Formula & Space group & System & Method & Remark & Result \\
\hline
K3Sb2 & C2/c & (110) surface, 6.4 Å film & r2SCAN+rVV10 & - & ionization potential (IP) 1.63 eV \\
(100)-oriented tetragonal AuHfN surface & #139 & 7.7 Å slab & DFT (r2SCAN) & - & work function 3.78 eV \\
(010)-oriented monoclinic Al$_{2}$Cs$_{2}$P$_{2}$S surface & #12 & 9.9 Å slab & DFT (r2SCAN) & - & ionization potential (IP) 3.77 eV \\
Rh3Pt & P63/mmc & neutral Rh-on-Pt antisite, 24-atom cell & hybrid DFT (HSE06) & - & density of states within about 0.4 eV of the Fermi energy 1.456 states/eV per atom \\
monoclinic Sn$_{3}$PbSr$_{2}$Se$_{9}$ & #5 & - & DFT (r2SCAN) & doubtful: it includes the strain energy of another functional's geometry & formation energy -0.76 eV/atom \\
YPd5Sn & P4/mmm & Sc substituting for Y, 25% Sc & rMS-RPBEl & - & density of states within about 0.4 eV of the Fermi energy 0.253 states/eV per atom \\
tetragonal Ag$_{2}$MgCa$_{3}$ & #123 & v$_{\mathrm{Ca}}$ (q = 0) center (8-fold site), 24 atoms/cell & DFT (r2SCAN) & - & average nearest-neighbor outward relaxation at the defect site -0.040 Å; maximum host-atom displacement Δr$_{max}$ 2.505 Å \\
Zn$_{3}$Sr$_{2}$O$_{5}$ & - & (010) slab, approximately 8 Å thick, indexed in the unit cell of the ordered structure & hybrid DFT (HSE06) & - & ionization potential (IP) 5.20 eV \\
PdNi4 & - & (110) film, about 8 Å thick ({210} on the underlying cubic axes), with Pt for the outermost Ni & DFT (PBEsol) & - & work function 5.08 eV \\
Zr4Co24GaSi13 & P-6 & - & optB86b-vdW & - & calculated gap between the highest occupied and lowest unoccupied levels 0.000 eV \\
monoclinic Ga$_{2}$Au$_{4}$Y$_{3}$ & #12 & - & OFR2 & - & density of states within about 0.2 eV of the Fermi energy 0.504 states/eV per atom \\
rhombohedral Zn$_{6}$NiIrBa$_{2}$ & #166 & - & r2SCAN+rVV10 & - & density of states within about 0.2 eV of the Fermi energy 0.283 states/eV per atom \\
orthorhombic CoMnB$_{2}$ & #26 & Mn$_{\mathrm{Co}}$ (q = 0) center, 32 atoms/cell & r2SCAN+rVV10 & - & density of states within about 0.4 eV of the Fermi energy 0.444 states/eV per atom; spin polarization around the Fermi energy -39.01 %; net spin magnetic moment per cell 20.56 μ_B; maximum spin magnetic moment on a single atom 2.345 μ_B \\
trigonal InSb$_{5}$Te$_{9}$ & #157 & - & PBEsol+D3(BJ) & doubtful: it includes the strain energy of another functional's geometry & excess enthalpy over a mechanical mixture of P$\bar{3}$m1 Sb$_{2}$Te$_{3}$ and P$\bar{3}$m1 In$_{2}$Te$_{3}$ -7.579 meV per atom \\
orthorhombic Sc$_{5}$Ge$_{2}$Te$_{2}$ & #64 & Sn$_{\mathrm{Ge}}$ center, 1/8 substitution & SOGGA & doubtful: it includes the strain energy of another functional's geometry & substitution energy 0.59 eV \\
ZrNbSb & Pnma & (100) surface, 14.7 Å film & optB88-vdW & doubtful: it includes the strain energy of another functional's geometry & E$_{surf}$ 2.15 J/m² \\